First-principles data

* Co2Pd4Ni5 (C2/m): DFT-HSE06 (remark: doubtful: the cells may be in different spin or electronic states, so their differences needn't come from the stated change) magnetic moment 0.93 Bohr magnetons per atom
* InGa3N4 (I-42m), (100) surface, 11.6 Å film: DFT (LDA) CBM depth below vacuum 4.23 eV